Calculated properties

Q: What does DFT-HSE06 give for tetragonal Ti5Mo (P4/mmm)?
A: The density of states within about 0.2 eV of the Fermi level is 1.251 states/eV per atom.

Q: What does DFT-r2SCAN give for ZrAuZn4 (P6/mmm) (+1.6% biaxial strain in the (11-20) plane, other dimensions held)?
A: The density of states within about 0.2 eV of the Fermi level is 0.395 states/eV per atom, the energy relative to the unstrained cell is 6.648 meV/atom and the mean in-plane stress, positive in tension is 3.968 GPa.

Q: What does PBEsol+SOC give for orthorhombic Mn2OsSi (Pmmm) (on the lattice of Mn2FeSi)?
A: The density of states within about 0.2 eV of the Fermi level is 0.801 states/eV per atom, the largest spin moment on one atom is 2.224 μB and the largest orbital moment on one atom, in size is 0.036 μB.

Q: What does SOGGA give for monoclinic Ti5Te (C2/m)?
A: The density of states within about 0.2 eV of the Fermi level is 1.176 states/eV per atom.

Q: What does DFT-r2SCAN give for tetragonal NbTiPd2Cu2Al2 (P-4m2)?
A: The density of states within about 0.2 eV of the Fermi level is 0.291 states/eV per atom.

Q: What does DFT (LDA) give for tetragonal Hf4AlPb (I422)?
A: The density of states within about 0.2 eV of the Fermi level is 0.608 states/eV per atom.

Q: What does HSE06+D3(BJ) give for ZrWS4 (P-6m2)?
A: The density of states within about 0.2 eV of the Fermi level is 0.227 states/eV per atom, the shear modulus (Hill average) is 38.90 GPa, the Young's modulus (Hill average) is 96.86 GPa and the Poisson's ratio (Hill average) is 0.245.

Q: What does DFT-HSE06 give for ZrAlGe (P-62m)?
A: The density of states within about 0.2 eV of the Fermi level is 0.515 states/eV per atom.